DFT results

Within DFT (r2SCAN), Zr5TiN6 in C2/m is found to have a real part of the dielectric constant at a wavelength of 633 nm of -12 and an ε″(633 nm) of 2.6. BaNiCuGa in R3m was studied in DFT (r2SCAN), where its real part of the dielectric constant at a wavelength of 633 nm equals -3.7 and its ε″(633 nm) equals 13. Within DFT (r2SCAN), tetragonal Ag$_3$La$_4$O$_4$S$_4$ in I-42m is found to have a real part of the dielectric constant at a wavelength of 633 nm of 5.5 and an ε″(633 nm) of 0.55. Within DFT (r2SCAN), Sc2NiGe3 in Cm is found to have a real part of the dielectric constant at a wavelength of 633 nm of 1.6 and an ε″(633 nm) of 23. Within DFT (r2SCAN), tetragonal GaZn$_3$Cu$_4$ in P4/mmm is found to have a real part of the dielectric constant at a wavelength of 633 nm of -2.7 and an ε″(633 nm) of 7.6. Within DFT (r2SCAN), orthorhombic ZnNiY in Pmma is found to have a real part of the dielectric constant at a wavelength of 633 nm of -6.0 and an ε″(633 nm) of 18. Within DFT (r2SCAN), rhombohedral ZnNi$_4$Mn$_3$ in R-3m is found to have a real part of the dielectric constant at a wavelength of 633 nm of -3.1 and an ε″(633 nm) of 14. Mn2AlB2 in P4/mbm was studied in DFT (r2SCAN), where its real part of the dielectric constant at a wavelength of 633 nm equals 10 and its ε″(633 nm) equals 23. PrSi2 in I41/amd was studied in DFT (r2SCAN), where its real part of the dielectric constant at a wavelength of 633 nm equals -6.7 and its ε″(633 nm) equals 22. YSnOSe2 in P4/nmm was studied in r²SCAN+rVV10, where its real part of the dielectric constant at a wavelength of 633 nm equals 4.1 and its ε″(633 nm) equals 2.0. orthorhombic Ni$_4$Sc$_2$YSi$_4$ in Immm was studied in DFT (r2SCAN), where its real part of the dielectric constant at a wavelength of 633 nm equals 6.2 and its ε″(633 nm) equals 20. Within DFT (r2SCAN), triclinic SnIn$_7$Mg$_4$ in P-1 is found to have a real part of the dielectric constant at a wavelength of 633 nm of -41 and an ε″(633 nm) of 21. orthorhombic GaPt$_5$Pd$_2$ in Pbam was studied in DFT (r2SCAN), where its real part of the dielectric constant at a wavelength of 633 nm equals -17 and its ε″(633 nm) equals 24. HfPd8Al2 in Immm was studied in DFT (r2SCAN), where its real part of the dielectric constant at a wavelength of 633 nm equals -1.4 and its ε″(633 nm) equals 23. tetragonal Fe$_4$CrTa$_5$ in P4/mmm was studied in DFT (r2SCAN), where its real part of the dielectric constant at a wavelength of 633 nm equals 9.1 and its ε″(633 nm) equals 28. rhombohedral Al$_2$GaCuSc$_4$ in R-3m was studied in DFT (r2SCAN), where its real part of the dielectric constant at a wavelength of 633 nm equals 1.3 and its ε″(633 nm) equals 24.